Computed values

Task: estimate the PET-MAD-S 1.6+D3(BJ) (machine-learned potential) result for Ga3PAs2 in P3m1 (ordered P3m1 structure with 33% unlike-atom pairs).
Answer: volume 21.6 Å3/atom

Task: estimate the CHGNet 0.3.0 (machine-learned potential) result for LaNd3Zr4O14 in R-3m (-1.5% biaxial strain in the (11-20) plane).
Answer: volume 14.2 Å3/atom